DFT results

Compound  Space group  System  Functional  Remark  Result  lab value
ilmenite-type TiNiO3  -  substitutional Mo on the Ti site (MoTi), doped with 7.14% molybdenum  r2SCAN0  not the ground state; doubtful  theoretical maximum gap around the Fermi energy 2.866 eV; theoretical gap between the highest occupied and lowest unoccupied levels 2.866 eV; net magnetic moment of the simulation cell (spin only) 26 μ_B; largest local magnetic moment (spin contribution) 1.759 μ_B  -
Cu2CdSiS4  Pmn21  V substituting for Si, 1 in 4  PBEsol  -  theoretical maximum gap around the Fermi energy 0.416 eV; theoretical gap between the highest occupied and lowest unoccupied levels 0.025 eV  undoped Cu2CdSiS4 (orthorhombic, Pmn21): band gap 2.45 eV
B3 ZnO  -  substitutional Pd on the Zn site (PdZn), 1 out of 16  HSE06  doubtful: the run may have ended in a false, metastable or unconverged electronic or spin state  theoretical maximum gap around the Fermi energy 0.993 eV  undoped ZnO (zinc blende, F-43m): band gap 3.27 eV
Cu2ZnSiSe3Te  Cm  Hg substituting for Cu, 1 in 8  r2SCAN  -  theoretical maximum gap around the Fermi energy 0.451 eV; theoretical gap between the highest occupied and lowest unoccupied levels 0.000 eV  -
ordered Mg0.125Zn0.875O  I-42m, No. 121  -  HISS  -  theoretical maximum gap around the Fermi energy 3.632 eV; theoretical gap between the highest occupied and lowest unoccupied levels 3.632 eV  -
Nb2Ca2O7  Fd-3m, No. 227  -  r2SCAN0  -  theoretical maximum gap around the Fermi energy 4.044 eV; theoretical gap between the highest occupied and lowest unoccupied levels 4.044 eV  Nb2Ca2O7 (phase not stated): band gap 4.3 eV (powder)
ordered GaP0.75As0.25  R3m, No. 160  neutral antisite P on the As sublattice (PAs) (site 1 of 2), 48-site supercell  GW (G₀W₀@r2SCAN)  -  theoretical maximum gap around the Fermi energy 1.874 eV; theoretical gap between the highest occupied and lowest unoccupied levels 1.874 eV  GaP0.75As0.25 (alloy, F-43m): band gap 2.12 eV (300 K, indirect, single-crystal epitaxial film, optical measurement)
TiMnF6  Fm-3m, No. 225  -  LDA  -  theoretical maximum gap around the Fermi energy 0.828 eV; theoretical gap between the highest occupied and lowest unoccupied levels 0.828 eV  -
BaMnCO3F2  P63/m  H substituting for O, 1 in 18  r2SCAN+rVV10  -  theoretical maximum gap around the Fermi energy 1.820 eV; theoretical gap between the highest occupied and lowest unoccupied levels 1.323 eV  -
HfGeO4  C2/c, No. 15  substitutional Na on the Hf site (NaHf), 1 out of 4  HSE06  -  theoretical maximum gap around the Fermi energy 2.881 eV; theoretical gap between the highest occupied and lowest unoccupied levels 1.901 eV; net magnetic moment of the simulation cell (spin only) 3 μ_B; largest local magnetic moment (spin contribution) 0.651 μ_B  -
ordered Sc0.2In0.8N  Cm, No. 8  neutral interstitial N (N_i), 30-site supercell  DD-r2SCANH  doubtful  theoretical maximum gap around the Fermi energy 0.881 eV  -
AlAuS2  C2/c, No. 15  -  PBEsol  -  theoretical maximum gap around the Fermi energy 0.602 eV; theoretical gap between the highest occupied and lowest unoccupied levels 0.602 eV  -